GeBi2Te4 [R-3m], -1.5% [1-100] uniaxial strain by r²SCAN+rVV10 -> lowest optical phonon at the zone centre (negative if imaginary) 28.48 cm⁻¹
Pd2AgGa [P4/mmm] by DFT (PBEsol) -> lowest optical phonon at the zone centre (negative if imaginary) 101.5 cm⁻¹, resistivity from phonons at 300 K (in the basal plane) 5.521 μΩ cm, resistivity from phonons at 300 K (along c) 3.737 μΩ cm, electron-phonon coupling constant λ 0.179, electrons' mean free path at 300 K 25.65 nm